DFT results

Pt2GeSi (space group P21/m), -1.5% biaxial strain in the (010) plane
functional: GGA-PBEsol
lattice constant a: 5.575 Å
lattice constant b: 3.709 Å
lattice constant c: 5.960 Å
density: 13.23 g/cm³
mean distance to the nearest neighbour: 2.437 Å
shortest distance from Si to its first shell of neighbours: 2.401 Å

GaMo₂C MAX phase, under biaxial strain of -0.75% in the (0001) plane
functional: GGA-PBEsol
lattice constant a: 3.013 Å
lattice constant c: 13.18 Å
density: 8.773 g/cm³
mean distance to the nearest neighbour: 2.261 Å
shortest distance from Mo to its first shell of neighbours: 2.101 Å
longest distance from Mo to its first shell of neighbours: 2.101 Å
experiment: unstrained GaMo2C (MAX phase, P63/mmc): a = 3.01, c = 13.18 Å; unstrained GaMo2C (P63/mmc): density 8.79 g/cm³ (theoretical density from lattice parameters)

Co₂Ir (space group P3m1)
functional: GGA-PBE
lattice constant a: 2.644 Å
lattice constant c: 12.29 Å
density: 13.84 g/cm³
mean distance to the nearest neighbour: 2.528 Å
shortest distance from Co to its first shell of neighbours: 2.460 Å
longest distance from Co to its first shell of neighbours: 2.644 Å

In₆PAs₄Sb (space group P3m1), ε_[0001] = -1.2%, uniaxial
functional: GGA-PBE
lattice constant a: 4.410 Å
lattice constant c: 21.33 Å
density: 5.276 g/cm³
mean distance to the nearest neighbour: 2.657 Å
shortest distance from As to its first shell of neighbours: 2.648 Å
longest distance from As to its first shell of neighbours: 2.686 Å